Simulation summary

an As vacancy with added N near the interface of Al2O3 on Ga-terminated GaAs(001) (1.7 Å into the GaAs from interface 1, the upper cation-terminated (001) face of GaAs against Al2O3) was studied in TASK (remark: one site in one model; shallow levels aren't counted), where its equilibrium trap charge state with the Fermi level at E_v of GaAs equals 0.00 e and its stable charge state for the Fermi level at the GaAs conduction band minimum equals -1 e.